Calculated properties

| Compound | Symmetry | System | Theory | Remark | Result |
|---|---|---|---|---|---|
| cubic O3Y2 | - | Zr-F pair (ZrY–FO), charge +1, spin 1/2, on the Y site with 6 O at a mean 2.28 Å, about C1 symmetry, nucleus: O with 1 Zr at 2.06 Å and 3 Y at 2.27 to 2.33 Å, 2.06 Å from the atom with the most spin | DD-PBE0 on HSE06 geometries | - | isotropic ¹⁷O hyperfine coupling a -11.5 MHz; axial ¹⁷O hyperfine coupling b (A∥ = a + 2b) -6.00 MHz; quadrupole coupling eQVzz/h of ¹⁷O 1.16 MHz; net spin on the atom (in its Voronoi cell) 0.073 electrons |
| heavily doped AlSb (F-43m) with 3.12% substitution of Al by Be ([Be] = 5.4×10²⁰ cm⁻³) | - | periodic array of neutral dopants, at the undoped r2SCAN+rVV10 lattice, no spin-orbit coupling | HSE06 on r2SCAN geometries | not checked against measurements | Fermi level below the valence band edge 0.179 eV; Fermi level below the conduction band edge 1.882 eV |
| amorphous ternary oxide containing indium and zinc in a mole ratio of 1 to 2 | - | Zn atom (bonded to 4 O; 3.93 Å from the defect) at interstitial H (charge +1; as a hydroxyl; nearest metals Zn at 2.4 Å, Zn at 2.5 Å, Zn at 2.6 Å, In at 2.7 Å and Zn at 3.0 Å) | r2SCAN meta-GGA | such values missed their lab check; a learned potential made the glass | quadrupole coupling C_Q of ⁶⁷Zn 24.1 MHz; field-gradient asymmetry η 0.22 |
| a-InGaZnO (In:Ga:Zn = 5:1:6) | - | O atom (bonded to 1 In, 1 Ga and 1 Zn; 3.03 Å from the defect) at an O vacancy holding one H (charge +1; as H on metal; the missing O was bonded to 2 In and 2 Zn; nearest metals Zn at 2.0 Å, In at 2.1 Å, In at 2.1 Å, Ga at 3.7 Å and Ga at 3.7 Å) | HSE06 on r2SCAN geometries | such values missed their lab check; a learned potential made the glass; includes a lasting rearrangement of the glass | quadrupole coupling C_Q of ¹⁷O 3.47 MHz |
| cubic SZn | - | Ge atom occupying a Zn lattice site (GeZn), charge +2, atom: S with 1 Ge at 2.26 Å and 3 Zn at 2.46 Å, 2.3 Å from the defect | r2SCAN ΔSCF | such values missed their lab check, which had only other elements | core-level S 2p binding-energy shift (relative to the perfect crystal) 1.58 eV; initial-state part of the S 2p shift (relative to the perfect crystal) 1.74 eV; final-state (screening) part of the S 2p shift (relative to the perfect crystal) -0.16 eV |
| N_O substitutional defect near the amorphous SiO2–amorphous InGaZnO4 interface, model 2 | - | 1.5 Å into the amorphous InGaZnO4 from interface 1 | TASK | one site in one model; the glass itself may hold the carrier; the defect moves or rebonds away from this site; includes a wider rearrangement of the stack; a lower state of another sort isn't counted; an unsure charge correction; the same calculation in HSE06 missed its lab check | transition level above valence band of amorphous InGaZnO4 (+5/+4) 0.73 eV |
| isolated CO molecule on free-standing 1L h-BN with an 16-atom pyrene-type pore whose 10 rim atoms are each bonded to one H | - | the relaxed defect's two sides differ, and one is called the upper, at the transition state for passing through | r2SCAN+rVV10 | - | harmonic wavenumber of the guest with the sheet held still (highest mode) 2183 cm-1 |
| clean (110) facet of RuAl | - | ordered monolayer of the carboxylic acid C5H10O2 (R-COOH → RCOO* + ½ H2, R = butyl), 3.19 molecules per nm², 2 per cell | optB88-vdW on rev-vdW-DF2 geometries | not checked against measurements; r2SCAN+rVV10's magnetism here may be an artefact | reaction energy per molecule (from the uncoated surface and the gas, negative if favourable) -1.88 eV |
| hydroxylated α-Al2O3(0001) termination with 15.3 μ-OH/nm² | - | C atom (bonded to 3 H and O; one of 4 alike) of intact adsorbed Ti(OMe)4, coverage 0.73 per nm² | r2SCAN+rVV10 | - | shortest bond length C-H 1.09 Å; longest bond length C-H 1.10 Å; bond length C-O 1.41 Å; height above the adsorbate-free surface's top heavy atom 3.0 Å |
| aqueous SiH2(GeH3)-OH + H3PO4 reaction (Si–O cleavage, SiGe cluster model) | - | 3 further explicit waters, etchant at 1 mol/L, direct path with no adduct | r2SCAN-D4/SMD//B3LYP-D4 | this method missed its lab check | Gibbs energy of the reactant complex relative to the separated reactants (25 °C) 20.4 kJ/mol; Gibbs energy of the transition state relative to the separated reactants (Si-O forms, Si-O breaks and 3 H transfers, 25 °C) 60.5 kJ/mol; Gibbs energy of the product complex relative to the separated reactants (25 °C) 3.8 kJ/mol |
| amorphous ternary oxide containing gallium and zinc in a mole ratio of 1 to 1 | - | O atom (bonded to 2 Ga and 1 Zn; 3.47 Å from the defect) at interstitial H (charge -1; as H on metal; nearest metals Zn at 1.6 Å, Ga at 1.8 Å, Zn at 2.4 Å, Ga at 3.0 Å and Zn at 3.1 Å) | r2SCAN meta-GGA | not checked against measurements; a learned potential made the glass; usually not the lowest form at this charge; without the cell's charged background, about 0.2 eV higher per unit of positive charge; with the core hole its sign may differ | initial-state O 1s binding-energy shift (relative to its element's mean in the defect-free film) 0.16 eV; initial-state O 1s binding-energy shift (relative to the same atom without the defect) -0.01 eV |
| zinc cluster containing 3 atoms, supported on iridium(111) | - | lowest form found, unreacted with the surface | RPBE | the same calculation in r2SCAN+rVV10 missed its lab check | binding energy per atom against isolated adatoms (positive if bound) 0.06 eV; energy to detach one atom as an isolated adatom 0.21 eV; energy per atom relative to the bulk metal -0.50 eV; binding energy per atom against free atoms (positive if bound) 1.24 eV |
| gaseous Ta(NtBu)Br2 | - | name: dibromo(tert-butylimido)tantalum | binary-encounter-Bethe (BEB) theory on G0W0 levels//ωB97X-D3(BJ) | not checked against measurements | total electron-impact ionization cross section at 70 eV 27.3 Å²; total electron-impact ionization cross section at 100 eV 26.0 Å²; total electron-impact ionization cross section at 200 eV 20.1 Å²; total electron-impact ionization cross section at 500 eV 11.6 Å²; total electron-impact ionization cross section at 1000 eV 6.94 Å² |
| amorphous ternary oxide containing indium and gallium in a mole ratio of 1 to 5 | - | Ga atom (neighbours O at 1.78, 1.85, 1.91 and 1.96 Å; nearest metal In at 3.10 Å; 1.64 Å from the defect) at an O vacancy (charge +2; the missing O was bonded to 3 Ga; nearest metals Ga at 1.6 Å, Ga at 2.4 Å, Ga at 3.1 Å, In at 3.3 Å and Ga at 3.6 Å) | r2SCAN ΔSCF | not checked against measurements; a learned potential made the glass; includes a lasting rearrangement of the glass; without the cell's charged background, about 0.2 eV higher per unit of positive charge | core-level Ga 2p binding-energy shift (relative to its element's mean in the defect-free film) 0.16 eV |
| CHCHCHCCCH* → CHCHCHCC* + CH* on the Si-terminated (10-11) surface of hexagonal MoSi2 | - | - | rev-vdW-DF2 | - | zero-point correction to the forward barrier -0.09 eV |
| bare monoclinic ZrO2(-111) | - | N atom (bonded to 2 C and Si, and to Zr of the surface; one of 2 alike) of intact adsorbed SiH(NMe2)3, coverage 0.75 per nm² | PBEsol ΔSCF on r2SCAN+rVV10 geometries | its lab check passed, but had no case like this | core-level N 1s binding energy (from the vacuum level of the adsorbate-free surface, calibrated to one measured line) 403.12 eV |
| Ag | - | diffusion of the Al_Ag-V_Ag complex, path: the lowest for long-range travel | r2SCAN meta-GGA | a rival form or path lies close; the same calculation in PBEsol missed its lab check | migration volume (positive if pressure raises the barrier) 2.6 Å³; slope of the migration barrier with tensile biaxial strain in the (111) plane (minimum over orientations) -21 meV/%; slope of the migration barrier with tensile biaxial strain in the (111) plane (maximum over orientations) -9 meV/%; slope of the migration barrier with tensile strain under uniaxial stress along [100] (minimum over orientations) -45 meV/%; slope of the migration barrier with tensile strain under uniaxial stress along [100] (maximum over orientations) 19 meV/% |
| second transition state in the aqueous cleavage of the Si-O bond of Si(OH)2F-OH by H2PO4⁻ | - | 3 further explicit waters, etchant at 1 mol/L, associative path; at this point: Si-O breaks and H transfer | ωB97M-V/SMD//B3LYP-D4 | - | Si-O Wiberg bond order (bond to the leaving group) 0.46; intrinsic atomic orbital charge on the central Si 1.93 e; intrinsic atomic orbital charge on the leaving O -0.80 e |
| α-cristobalite SiO2(101) with 4.9 single silanols per nm² | - | reaction O-Zr(NEtMe)3* + O3 → O-Zr(NEtMe)2(NMeCHMe-OOOH)* (oxidant's insertion; following O-H* + Zr(NEtMe)4 → O-Zr(NEtMe)3* + HNEtMe; the grafted Zr is bonded to one O and one OH of the surface), 1.63 nm² cell | RPBE//r2SCAN+rVV10 | not checked against measurements; a higher saddle may lie on the way; a spin crossing wasn't calculated; one determinant describes ozone poorly | transition-state energy (relative to the separated reactants) -0.63 eV; reverse barrier (from an intermediate) 1.12 eV |
| N5Ta3 | Cmcm, no. 63 | Mn atom occupying a Ta lattice site (MnTa), on the 8f site with 6 N neighbours at a mean 2.09 Å | r2SCAN meta-GGA | - | Bader charge of the Mn atom (defect charge +1) 1.75 e; Bader charge of the Mn atom (defect charge -1) 1.73 e; Bader charge of the Mn atom (defect charge -2) 1.60 e |
| methylated silica glass (SiCOH) with equal numbers of methyl groups and Si atoms (simulation cell Si22C22O33H66) | - | reaction Si-CH3 + CH3OH → Si-OCH3 + CH4 of one molecule with one Si-CH3 bond, at one 1.84 Å bond picked as typical, with the attacked Si bonded to 3 O and 1 C, and the leaving C to 3 H and 1 Si at angles of 110°, 111° and 112° to the bond, in the product | r2SCAN+rVV10 | the glass is a bond-switching model | Bader charge of the attacked Si 3.26 e; Bader charge of the molecule's O -1.39 e |
| orthorhombic (Pca2_1) ZrO2(001) ferroelectric capacitor with Mo(110) electrodes at zero bias | - | 8 cation planes thick, bcc Mo strained to fit the film, abrupt single-domain model, polarization counted from cubic fluorite, with 1/2 O removed and 1/2 N added for each outermost cation at its top interface, polarized toward the top interface | r2SCAN+rVV10 | the same calculation in HSE06 missed its lab check | electron barrier (interface that the polarization points away from) 1.34 eV; electron barrier (interface that the polarization points toward) 0.61 eV; hole barrier (interface that the polarization points away from) 3.10 eV; hole barrier (interface that the polarization points toward) 3.83 eV |
| bare Pd(111) | - | surface Pd atom (bonded to 9 Pd, and to O of the adsorbate; 0.1 Å above the adsorbate-free surface's top heavy atom; one of 3 alike) beside intact adsorbed RuO4, coverage 0.95 per nm² | r2SCAN ΔSCF on r2SCAN+rVV10 geometries | its lab check passed, but had no case like this | core-level Pd 3d5/2 binding energy (from the Fermi level, calibrated to one measured line) 335.39 eV; core-level Pd 3d5/2 binding-energy shift (relative to the substrate's own line) 0.31 eV; initial-state part of the Pd 3d5/2 shift (relative to the substrate's own line) 0.21 eV; final-state (screening) part of the Pd 3d5/2 shift (relative to the substrate's own line) 0.10 eV |
| amorphous Ga-Zn oxide (Ga:Zn = 5:1) | - | O atom (bonded to 3 Ga; 3.28 Å from the defect) at interstitial H (charge +1; as a hydroxyl; nearest metals Ga at 2.3 Å, Zn at 2.3 Å, Ga at 2.7 Å, Ga at 3.0 Å and Ga at 3.6 Å) | r2SCAN meta-GGA | not checked against measurements; a learned potential made the glass; without the cell's charged background, about 0.2 eV higher per unit of positive charge; with the core hole its sign may differ | initial-state O 1s binding-energy shift (relative to its element's mean in the defect-free film) 0.15 eV; initial-state O 1s binding-energy shift (relative to the same atom without the defect) -0.23 eV |